First-principles data

Calculations on the reaction O-H* + In(NMe2)3 → O-In(NMe2)2* + HNMe2 (first ligand exchange) on hydroxylated α-Al2O3 (0001) with a bridging OH density of 15.3 nm⁻² (1.37 nm² supercell) with r2SCAN+rVV10 (remark: charges from the smooth valence density) yield a Bader charge on the reacting H atom in the transition state of 0.58 e, a Bader charge on the reacting In atom in the transition state of 1.73 e and a Bader charge on the reacting N atom in the transition state of -1.23 e.